DFT results

Calculations on the gas-phase reaction NbCl4(OiPr) → NbCl4 + OiPr with PBE0-D3(BJ) (remark: not checked against measurements) yield a reaction enthalpy for bond cleavage at 298 K of 317.3 kJ mol⁻¹ and a reaction entropy ΔSr (298 K, 1 bar) of 189 J/(mol K). Calculations on TiO2 (structure type: anatase) (epitaxial (112) film, -3% in-plane biaxial strain, C2/c symmetry) with GGA-PBEsol (remark: not checked against measurements) yield a lowest optical phonon frequency ω(Γ) for the 24-atom cell with no LO-TO correction of 70 cm-1 and a max. optical phonon freq. at Γ (24-atom cell, no NAC) of 830 cm-1.